{"formula": "LaBN2", "sg": "R-3m, No. 166", "case": "(10-10)-plane biaxial strain: -2.25%", "xc": "r²SCAN", "lattice constant a [Å]": 3.969, "lattice constant c [Å]": 14.69, "density [g/cm³]": 4.520, "mean distance to the nearest neighbour [Å]": 1.627, "shortest distance from B to its first shell of neighbours [Å]": 1.331, "longest distance from B to its first shell of neighbours [Å]": 1.331}
{"formula": "ordered Cd0.4Zn0.6S0.6Se0.4", "sg": "Imm2, No. 44", "case": "(010)-plane biaxial strain: +1%", "xc": "r²SCAN", "lattice constant a [Å]": 4.037, "lattice constant b [Å]": 3.983, "lattice constant c [Å]": 28.99, "density [g/cm³]": 4.810, "mean distance to the nearest neighbour [Å]": 2.433, "shortest distance from S to its first shell of neighbours [Å]": 2.368}